Computed values

Crystal & Space group & Functional & Remark & Bulk-to-shear modulus ratio & Longitudinal wave velocity [km/s] & Transverse elastic wave velocity vt [km/s] & Average sound velocity [km/s] & Debye temperature [K] & Lower limit of lattice thermal conductivity [W/(m K)] \\
\hline
Ca8PdSn2 & #12 & r2SCAN & metallic, and in good metals electrons carry most of the heat & 1.66 & 4.08 & 2.36 & 2.62 & 247 & 0.49 \\
HfTiO4 & #13 & r2SCAN & - & 2.33 & 6.39 & 3.34 & 3.74 & 508 & 1.5 \\
KMg(NH)(NH2) & #62 & r2SCAN & - & 1.49 & 4.49 & 2.67 & 2.95 & 384 & 1.0 \\
SrSnWO6 & P-31c & r2SCAN & - & 2.27 & 4.99 & 2.63 & 2.94 & 359 & 0.96 \\
GaNbO4 & #30 & r2SCAN & - & 2.71 & 7.11 & 3.54 & 3.97 & 537 & 1.6 \\
Ir2O2F3 & #15 & r2SCAN & metallic, and in good metals electrons carry most of the heat & 2.64 & 4.67 & 2.34 & 2.63 & 348 & 1.0 \\
Sc2Mg2CuAu2Zn & P-4m2 & r2SCAN & metallic, and in good metals electrons carry most of the heat & 2.38 & 4.32 & 2.24 & 2.51 & 287 & 0.73 \\
CaFeRuAs2 & I-4m2 & r2SCAN & metallic, and in good metals electrons carry most of the heat & 3.73 & 4.17 & 1.85 & 2.09 & 235 & 0.63 \\
SrMg2Ag2Ga2 & #166 & r2SCAN & metallic, and in good metals electrons carry most of the heat & 1.98 & 3.81 & 2.09 & 2.33 & 247 & 0.56 \\
Ba2CrS3 & Pnma & r2SCAN+rVV10 & - & 2.16 & 4.15 & 2.22 & 2.48 & 247 & 0.53 \\
TaVPt6 & P4/mmm & r2SCAN & metallic, and in good metals electrons carry most of the heat & 2.28 & 4.65 & 2.45 & 2.74 & 328 & 0.86 \\
ZrFe & #221 & r2SCAN & metallic, and in good metals electrons carry most of the heat & 2.18 & 5.11 & 2.73 & 3.04 & 359 & 0.92 \\